First-principles data

Task: estimate the r²SCAN+rVV10 result for Na_Fe (site 2 of 2) in orthorhombic iron disilicide in Cmce (1 out of 16).
Answer: calculated gap between filled and empty levels 0.000 eV

Q: What does rev-vdW-DF2 give for hexagonal BaSb in P-62m?
A: The calculated gap between filled and empty levels is 0.117 eV.